Simulation summary

cubic molybdenum dihydride [No. 225]
functional: r2SCAN
magnetization M: 0.0 Bohr magnetons per atom

Ba2BiBr [R-3m]
functional: r2SCAN+rVV10
magnetization M: 0.0 Bohr magnetons per atom

tetragonal Tl2HgSnTe4 [No. 121]
functional: r2SCAN+rVV10
magnetization M: 0.0 Bohr magnetons per atom

cubic thallium hexafluoroaluminate [No. 225]
functional: r2SCAN
magnetization M: 0.0 Bohr magnetons per atom

calcite-type scandium orthoborate
functional: r2SCAN
magnetization M: 0.0 Bohr magnetons per atom

omeiite (OsAs2) [Pnnm]
functional: r2SCAN
magnetization M: 0.0 Bohr magnetons per atom

YAgZnP2 [P3m1]
functional: BEEF-vdW
magnetization M: 0.0 Bohr magnetons per atom

Mg3Cd [P63/mmc]
functional: r2SCAN
magnetization M: 0.0 Bohr magnetons per atom

cubic LiMgSb [No. 216]
functional: HSE06+D3
magnetization M: 0.0 Bohr magnetons per atom

rhombohedral KTlO2 [No. 166]
functional: HSE06
magnetization M: 0.0 Bohr magnetons per atom

orthorhombic ScPtSi [No. 62]
functional: r2SCAN
magnetization M: 0.0 Bohr magnetons per atom

A15 Nb3Ga [No. 223]
functional: r2SCAN
magnetization M: 0.0 Bohr magnetons per atom